We ran r2SCAN meta-GGA on Ni5Sn3Sr (No. 63) and found that its plasma frequency is 2.82 eV, its rms Fermi velocity is 3.10 ×10⁵ m/s, its resistivity times mean free path is 21.2 ×10⁻¹⁶ Ω m², its lowest plasma frequency is 2.32 eV, its highest plasma frequency is 3.53 eV and its resistivity times mean free path along best axis is 14.3 ×10⁻¹⁶ Ω m².
We ran r2SCAN meta-GGA on Hf2N6NbSc3 (No. 12) and found that its plasma frequency is 5.07 eV, its rms Fermi velocity is 5.84 ×10⁵ m/s, its resistivity times mean free path is 11.9 ×10⁻¹⁶ Ω m², its lowest plasma frequency is 4.41 eV, its highest plasma frequency is 5.49 eV and its resistivity times mean free path along best axis is 10.6 ×10⁻¹⁶ Ω m².
When HfMn2Ti6 (No. 12) is calculated with r2SCAN meta-GGA, the plasma frequency is 2.96 eV, the rms Fermi velocity is 2.52 ×10⁵ m/s, the resistivity times mean free path is 15.3 ×10⁻¹⁶ Ω m², the lowest plasma frequency is 1.92 eV, the highest plasma frequency is 3.81 eV and the resistivity times mean free path along best axis is 9.23 ×10⁻¹⁶ Ω m².
We ran r2SCAN meta-GGA on Ag2Se6Sn3 (No. 12) and found that its plasma frequency is 3.51 eV, its rms Fermi velocity is 6.71 ×10⁵ m/s, its resistivity times mean free path is 28.3 ×10⁻¹⁶ Ω m², its lowest plasma frequency is 3.11 eV, its highest plasma frequency is 3.95 eV and its resistivity times mean free path along best axis is 22.8 ×10⁻¹⁶ Ω m².
We ran r2SCAN meta-GGA on AlBaCa2 (No. 123) and found that its plasma frequency is 3.26 eV, its rms Fermi velocity is 4.83 ×10⁵ m/s, its resistivity times mean free path is 24.9 ×10⁻¹⁶ Ω m², its lowest plasma frequency is 1.07 eV, its highest plasma frequency is 3.92 eV and its resistivity times mean free path along best axis is 17.4 ×10⁻¹⁶ Ω m².
When La6Co2Rh (P-31m) is calculated with r2SCAN+rVV10, the plasma frequency is 3.36 eV, the rms Fermi velocity is 3.56 ×10⁵ m/s, the resistivity times mean free path is 16.9 ×10⁻¹⁶ Ω m², the lowest plasma frequency is 3.36 eV, the highest plasma frequency is 3.37 eV and the resistivity times mean free path along best axis is 15.9 ×10⁻¹⁶ Ω m².
We ran r2SCAN+rVV10 on AsMnTe4 (No. 10) and found that its plasma frequency is 2.98 eV, its rms Fermi velocity is 4.20 ×10⁵ m/s, its resistivity times mean free path is 25.2 ×10⁻¹⁶ Ω m², its lowest plasma frequency is 2.63 eV, its highest plasma frequency is 3.40 eV and its resistivity times mean free path along best axis is 20.1 ×10⁻¹⁶ Ω m².
When MnCo3P4 (Pm) is calculated with r2SCAN meta-GGA, the plasma frequency is 2.79 eV, the rms Fermi velocity is 4.28 ×10⁵ m/s, the resistivity times mean free path is 29.7 ×10⁻¹⁶ Ω m², the lowest plasma frequency is 2.33 eV, the highest plasma frequency is 3.49 eV and the resistivity times mean free path along best axis is 18.4 ×10⁻¹⁶ Ω m².
We ran r2SCAN meta-GGA on Fe4Pt5W (No. 123) and found that its plasma frequency is 4.80 eV, its rms Fermi velocity is 4.68 ×10⁵ m/s, its resistivity times mean free path is 10.9 ×10⁻¹⁶ Ω m², its lowest plasma frequency is 2.43 eV, its highest plasma frequency is 5.62 eV and its resistivity times mean free path along best axis is 7.92 ×10⁻¹⁶ Ω m².
When Co7Fe (No. 69) is calculated with r2SCAN meta-GGA, the plasma frequency is 6.81 eV, the rms Fermi velocity is 5.74 ×10⁵ m/s, the resistivity times mean free path is 7.86 ×10⁻¹⁶ Ω m², the lowest plasma frequency is 6.64 eV, the highest plasma frequency is 7.04 eV and the resistivity times mean free path along best axis is 7.06 ×10⁻¹⁶ Ω m².
We ran r2SCAN meta-GGA on MgIrCuZn (Pmmm) and found that its plasma frequency is 5.77 eV, its rms Fermi velocity is 8.40 ×10⁵ m/s, its resistivity times mean free path is 12.7 ×10⁻¹⁶ Ω m², its lowest plasma frequency is 5.26 eV, its highest plasma frequency is 6.30 eV and its resistivity times mean free path along best axis is 10.7 ×10⁻¹⁶ Ω m².
We ran r2SCAN meta-GGA on IrSn2 (Cmce) and found that its plasma frequency is 4.02 eV, its rms Fermi velocity is 6.64 ×10⁵ m/s, its resistivity times mean free path is 22.3 ×10⁻¹⁶ Ω m², its lowest plasma frequency is 2.07 eV, its highest plasma frequency is 4.73 eV and its resistivity times mean free path along best axis is 16.8 ×10⁻¹⁶ Ω m².